compound; case; method; average In-O bond distance [Å]; average In-C bond distance [Å]; nearest H–H distance between neighbouring molecules [Å]; shortest non-bonded C...H distance between molecules [Å]; nearest C–C distance between neighbouring molecules [Å]
solid In2(C7H16NO)2(tBu)4 (C7H16NO has SMILES CC(C)(C)NCCC[O-]); hypothetical molecular solid isotypic with the gallium analogue, ordered approximant of a disordered crystal, C2/c, Z(primitive) = 4; rev-vdW-DF2; 2.193; 2.223; 2.22; 2.82; 3.62